DFT results

the decomposition of chemisorbed or physisorbed CH₂N to surface-bound HCN and H on Al/Ni-terminated NiAl(110) was studied in rev-vdW-DF2 (remark: not checked against measurements), where its reaction energy (each species adsorbed separately) equals 0.47 eV.

Within optB88-vdW//rev-vdW-DF2, the dissociation of adsorbed CH₂CHO into adsorbed CH₂CO and H on Ir(111) (remark: not checked against measurements) is found to have a reaction energy (each species adsorbed separately) of -0.32 eV.

the RhF₂ + H → RhF + HF reaction with all species adsorbed on Rh(111) was studied in optB88-vdW//rev-vdW-DF2 (remark: this method puts whole depositions too far uphill), where its reaction energy (each species adsorbed separately) equals 0.48 eV.

The reaction [C4H9O3P]H* + HfCl4 → [C4H9O3P]HfCl3* + HCl at a full inhibitor layer of butylphosphonic acid (bound by BuPO3H2 + OH* → PC4H10O3* + H2O; 4.7 per nm²), less one molecule per cell, on a-Ta₂O₅ slab with 4.7 surface OH per nm² (supercell area of 1.27 nm²) was studied in rev-vdW-DF2//r²SCAN+rVV10 (remark: not checked against measurements; a chelated product may be lower; one patch of a glass that a learned potential made; the reference layer relaxed to a lower form; the slab has a lower form), where its reaction energy (from the separated reactants to the separated products) equals -0.26 eV.

Within RPBE//rev-vdW-DF2, the reaction CH2NH* → CH2* + NH* on Co/Si-terminated CoSi(100) (remark: not checked against measurements) is found to have a reaction energy (each species adsorbed separately) of 0.35 eV.

The reaction O-[C5H15N2Si]* + Hf(NMe2)4 → O-Hf(NMe2)3* + [C5H15N2Si]NMe2 (Hf(NMe2)4 = tetrakis(dimethylamido)hafnium) at a full inhibitor layer of tris(dimethylamino)(methyl)silane (bound by SiMe(NMe2)3 + H* → SiC5H15N2* + C2H7N; 1.4 per nm²) on a-SiO₂ slab with 4.1 surface OH per nm² (supercell area of 1.45 nm²) was studied in HSE06-D3(BJ)//r²SCAN+rVV10 (remark: not checked against measurements; one patch of a glass that a learned potential made; the slab has a lower form), where its reaction energy (from the separated reactants to the adsorbed products) equals -0.17 eV.

Within optB88-vdW//r²SCAN+rVV10, the reaction MoO2Cl2 → MoOCl2* + O* at a full inhibitor layer of trichloro(propyl)silane (bound by Si(nPr)Cl3 → SiC3H7* + 3 Cl*; 2.0 per nm²) on bare (110) face of molybdenum (supercell area of 1.54 nm²) (remark: not checked against measurements; the inhibitors move aside, over an unknown barrier) is found to have a reaction energy (from the separated reactants to the adsorbed products) of -1.38 eV.

The reaction O-H* + SiHCl3 → O-SiHCl2* + HCl on amorphous Si₂N₂O with surface coverages of 1.7 nm⁻² for NH₂, 3.4 nm⁻² for OH and 3.4 nm⁻² for NH (supercell area of 1.18 nm²) was studied in ωB97M-V//r²SCAN+rVV10 (remark: not checked against measurements; its edge-sharing tetrahedra may be unusually reactive; one patch of a glass that a learned potential made; the adsorbed by-product has given its proton to another atom; the slab has a lower form), where its reaction energy (from the separated reactants to the adsorbed products) equals -1.33 eV and its desorption energy of the gaseous product equals 0.71 eV.

Within RPBE//rev-vdW-DF2, the reaction CH₂C(CH)CH* → CH₂C(C)CH* + H* on Ru/Si-terminated CsCl-type RuSi(110) (remark: not checked against measurements) is found to have a reaction energy (each species adsorbed separately) of 0.36 eV.

the reaction Al(N(CH3)2)(acac)* → Al(N(CH3)2)* + acac* on Al-terminated RuAl(100) (acac: acetylacetonate) was studied in optB88-vdW//rev-vdW-DF2 (remark: this method puts whole depositions too far uphill), where its reaction energy (each species adsorbed separately) equals 1.49 eV.

Within HSE06-D3(BJ)//r²SCAN+rVV10, the reaction Ge2H6(g) → GeH3* + GeH3* (dissociative adsorption) at two bonded surface atoms (bare Ge and bare Ge) on Ge(110) surface with its remaining dangling bonds terminated by H (surface supercell of 1.36 nm²) (remark: not checked against measurements; other bonds change too; the product isn't quite the equation's) is found to have a reaction energy (from the separated reactants to the product) of -0.74 eV.

Within HSE06-D3(BJ)//r²SCAN+rVV10, the reaction PH3(g) → PH2* + H* (dissociative adsorption) at the two atoms of one dimer (bare Ge and bare Ge) on clean Si(001) 2×1 (surface supercell of 2.36 nm²) (remark: not checked against measurements) is found to have a reaction energy (from the separated reactants to the product) of -1.72 eV.

dissociation of adsorbed CHCHCHCH into CHCHCHC* and H* on Si-terminated t-MoSi₂(112) (tetragonal) was studied in RPBE//rev-vdW-DF2 (remark: not checked against measurements), where its reaction energy (each species adsorbed separately) equals -0.28 eV.

The etch step (*Si)(*SiH)2Si(OH) + H2O2(g) → (*SiH)2Si(OH)2 + *Si(OH) (H2O2 breaking the Si-Si back bond) on H-terminated Si(110) (one H per surface Si atom) (in-plane cell area of 1.25 nm²) was studied in rev-vdW-DF2//r²SCAN+rVV10 (remark: not checked against measurements), where its reaction energy (from the separated reactants to the product) equals -4.48 eV.

The reaction MoOCl4 → MoOCl3* + Cl* at a full inhibitor layer of pyridine (bound by pyridine → C5H4N* + ½ H2; 4.5 per nm²), less one molecule per cell, on bare TiN(100) (1.78 nm² cell) was studied in rev-vdW-DF2//r²SCAN+rVV10 (remark: not checked against measurements), where its reaction energy (from the separated reactants to the adsorbed products) equals -2.09 eV.

The reaction C2H3O2* + H* → AcOH at a full inhibitor layer of acetic acid (bound by AcOH + OH* → C2H3O2* + H2O; 5.4 per nm²) on a-Al₂O₃ slab with 7.2 surface OH per nm² (supercell area of 1.11 nm²) was studied in rev-vdW-DF2//r²SCAN+rVV10 (remark: r2SCAN+rVV10 missed its lab check on layers' densities and losses; one patch of a glass that a learned potential made; the slab has a lower form), where its reaction energy (to the adsorbed products) equals 1.23 eV.

the C54-TiSi₂(111) surface step Si₂H₆(a) → SiH₃SiH₂(a) + H(a) (Si-terminated, 3.7 N(CH₃)₂/nm² preadsorbed) (A = 1.36 nm²) was studied in r²SCAN+rVV10//rev-vdW-DF2 (remark: not checked against measurements; an adsorbed state may be short-lived; it may split as it lands), where its reaction energy (each species adsorbed separately) equals -0.41 eV.

Within r²SCAN+rVV10//rev-vdW-DF2, the dissociation of adsorbed CH₂CH₂OH into adsorbed CH₂CHOH and H on Ni(111) (remark: not checked against measurements) is found to have a reaction energy (each species adsorbed separately) of -0.27 eV.

the reaction AlH(acac)* → Al(acac)* + H* on Ru(0001) (acac: acetylacetonate) was studied in rev-vdW-DF2 (remark: this method puts whole depositions too far uphill), where its reaction energy (each species adsorbed separately) equals -0.18 eV.

Within r²SCAN+rVV10//rev-vdW-DF2, the reaction SiH2Cl2* → SiH2Cl* + Cl* on Si-terminated IrSi(011) (axes b < a < c) (remark: not checked against measurements) is found to have a reaction energy (each species adsorbed separately) of -2.05 eV.

Within optB88-vdW//r²SCAN+rVV10, the reaction OctPO3H2 → C8H18O3P* + H* (by C-H scission; OctPO3H2 = octylphosphonic acid) on bare (110) face of tungsten (supercell area of 1.48 nm²) (remark: not checked against measurements) is found to have a reaction energy (from the separated reactants to the adsorbed products, with the surface annealed) of -2.57 eV.

The etch step (*Cl)2(*N)GaCl → the surface without it + GaCl3(g) (GaCl3 leaving; once the site has reacted with 3 Cl2) on bare GaN(10-10) (0.99 nm² cell) was studied in r²SCAN+rVV10 (remark: not checked against measurements), where its reaction energy (to the separated products) equals 2.06 eV and its desorption energy of the gaseous product equals 3.06 eV.

Within HSE06-D3(BJ)//r²SCAN+rVV10, the reaction N-H* + MoCp2H2 → N-MoH2(C5H5)* + CpH (MoCp2H2 = bis(cyclopentadienyl)dihydridomolybdenum) on AlN(0001), with NH2 on three in four of the top Al atoms and NH3 on the rest (1.00 nm² cell) (remark: not checked against measurements; other bonds change too; the polar slab has an unscreened field) is found to have a reaction energy (from the separated reactants to the separated products) of 0.91 eV.

dissociation of adsorbed TiCl₂ into TiCl* and Cl* on Al-terminated Al₃Ti(110) was studied in rev-vdW-DF2 (remark: this method puts whole depositions too far uphill), where its reaction energy (each species adsorbed separately) equals 0.64 eV.

Within r²SCAN+rVV10//rev-vdW-DF2, the reaction AlH2(Cp)* → AlH(Cp)* + H* on Al/Ir-terminated IrAl(110) (remark: this method puts whole depositions too far uphill; a bond is so stretched that an adsorbate may be little more than its pieces) is found to have a reaction energy (each species adsorbed separately) of 0.01 eV.

The reaction Si-H + H2 → Si-H + H2 of one molecule with one Si-H bond in amorphous SiN:H network in which H makes up 20% of the atoms (Si₄₄N₆₂H₂₆ cell) (one representative 1.48 Å bond, attacked Si coordinated by 1 H and 3 N, leaving H by 1 Si) was studied in r²SCAN+rVV10 (remark: this method missed its lab check on reaction energies; the glass is a bond-switching model; an exchange, so it measures only a rearrangement of the glass), where its reaction energy (from the free gas and the empty glass, with the by-product removed to the gas, negative if favourable) equals 0.00 eV.

the reaction cyclo[CH2CH2CH2CH2CH2]* → cyclo[CH2CH2CH2CH2CH]* + H* on N-terminated ε-TaN(10-11) was studied in r²SCAN+rVV10//rev-vdW-DF2 (remark: not checked against measurements), where its reaction energy (each species adsorbed separately) equals -1.17 eV.

BO_ads → B_ads + O_ads on RhAl(110), Al/Rh-terminated was studied in rev-vdW-DF2 (remark: not checked against measurements), where its reaction energy (each species adsorbed separately) equals 1.00 eV.

The reaction Si-N + H2O → Si-OH + H-N of one molecule with one Si-N bond in amorphous SiBCN with 8% H (modelled as Si28B24N54C8H10) (at one 1.71 Å bond picked as typical, with the attacked Si bonded to 3 N and 1 C, and the leaving N to 1 H and 2 Si at angles of 114° and 128° to the bond) was studied in r²SCAN on r²SCAN+rVV10 geometries (remark: the same calculation in r2SCAN+rVV10 missed its lab check on reaction energies; the glass is a bond-switching model; this glass's gap and easiest reactions may be those of defects; the attacked bond doesn't fully break), where its reaction energy (from the free gas and the empty glass, negative if favourable) equals 1.33 eV.

C₂H₂* → 2 CH* on Si/Ti-terminated Ti₅Si₃(0001) was studied in rev-vdW-DF2 (remark: not checked against measurements; the program warned about an electronic state), where its reaction energy (each species adsorbed separately) equals 0.47 eV.

Within optB88-vdW//rev-vdW-DF2, dissociation of adsorbed SiHF₂ into SiHF* and F* on Si-terminated t-WSi₂(112) (tetragonal) (remark: not checked against measurements; the surface itself rearranges) is found to have a reaction energy (each species adsorbed separately) of -0.18 eV.

Within r²SCAN+rVV10//rev-vdW-DF2, the dissociation step Mo(NH₂)(HF)(ad) → Mo(NH₂)(ad) + HF(ad) on β-Mo₂N(001) with mixed Mo/N termination (remark: this method puts whole depositions too far uphill) is found to have a reaction energy (each species adsorbed separately) of 0.03 eV.